Computed values

Calculations on the reaction O-H* + (O)2GaMe* → (O)3Ga* + CH4 (later ligand exchange; following O-H* + GaMe3 → O-GaMe2* + CH4 and then O-H* + O-GaMe2* → (O)2GaMe* + CH4; the grafted Ga is bonded to three O of the surface) on hydroxylated m-HfO2(001) surface with 7.6 nm⁻² of bridging OH (1.06 nm² supercell) with r²SCAN+rVV10 (remark: charges from the smooth valence density) yield a QTAIM charge on the reacting O atom at the transition state of -1.26 e, a QTAIM charge on the reacting H atom at the transition state of 0.39 e, a QTAIM charge on the reacting Ga atom at the transition state of 1.86 e and a QTAIM charge on the reacting C atom at the transition state of -0.41 e.

With r²SCAN+rVV10, we obtain for the reaction O-H* + SiH2Cl2 → O-SiH2Cl* + HCl (first ligand exchange) on hydroxylated m-ZrO2(-111), OH_br density = 4.5 nm⁻² (br = bridging) (1.33 nm² surface cell) (remark: the saddle covers only part of the step) a q_Bader of the reacting O atom at the TS of -1.48 e, a q_Bader of the reacting H atom at the TS of 0.62 e, a q_Bader of the reacting Si atom at the TS of 2.95 e and a q_Bader of the reacting Cl atom at the TS of -0.76 e.